Simulation summary

V₃O₂Te₄ in C2/m by r2SCAN+rVV10 -> elastic constant (C11) 24.2 GPa, elastic constant (C12) 13.2 GPa, elastic constant (C13) 11.2 GPa, elastic constant (C22) 141 GPa, elastic constant (C23) 36.7 GPa, elastic constant (C33) 70.9 GPa